Crystal	Symmetry	Theory	Result
BaPbSn2S4	C2/m, no. 12	PBEsol0	theoretical direct band gap 1.965 eV
ordered W0.75Mo0.25Se2	P-6m2, no. 187	HSE06@PBE	theoretical band gap Eg 1.34 eV
ordered Sn0.25Si0.75O2	Immm, no. 71	SevenNet-l3i5 (machine-learned potential)	Hill shear modulus 136.1 GPa; modulus of elasticity (Hill average) 340.7 GPa
Li3In	Pm-3m, no. 221	GGA-PBEsol	electronic density of states near the Fermi level (within about 0.2 eV) 0.443 states/eV per atom; ⟨vF⟩ 8.061 10⁵ m/s